With r2SCAN+SOC, we obtain for MoBr3 (P63/mcm) an orbital moments (spins along c, Mo) of -0.012 μB and an orbital moments (spins along a, Mo) of -0.011 μB.
Calculations on triclinic Am4 Mn3 Ni1 O12 (P-1) with r2SCAN+U yield a spin polarisation at Fermi level of 41 %.
Calculations on tetragonal As1 Ba1 F1 Mn1 (P4/nmm) with r2SCAN+SOC yield an orbital moments (spins along c, Mn) of 0.017 μB and an orbital moments (spins along a, Mn) of 0.013 μB.
With r2SCAN meta-GGA, we obtain for orthorhombic Ir1 Ni2 (Cmcm) a spin wave stiffness of 452 meV Å² and an exchange stiffness of 9.9 pJ/m.
With r2SCAN with HSE06 band edges, we obtain for a native silicon interstitial (Si_i) in orthorhombic Ba1 N2 Si1 (Cmce) (growth conditions giving the lowest defect formation energy) (remark: further charges may be stable) a formation energy with Fermi level at valence band top (charge +4) of 0.67 eV, a formation energy with Fermi level at valence band top (charge +3) of 1.24 eV and a formation energy with Fermi level at valence band top (charge +2) of 2.27 eV.
Calculations on orthorhombic F2 N4 Nb1 Sr5 (Amm2) with r2SCAN meta-GGA yield a hole mass (along c) of 0.86 m_e, a hole mass (along b) of 1.2 m_e and a hole mass (along a) of 5.0 m_e.
Calculations on K2ReCl4F2 (I4/mmm) with r2SCAN+SOC yield a magnetic anisotropy constant of 1.92 MJ/m³ and a magnetic anisotropy energy of 2.5 meV per magnetic atom.
With r2SCAN meta-GGA, we obtain for monoclinic Ga2S3 (Cc) a rms displacement along one axis at 298 K (Ga) of 0.098 Å and a rms displacement along one axis at 298 K (S) of 0.102 Å.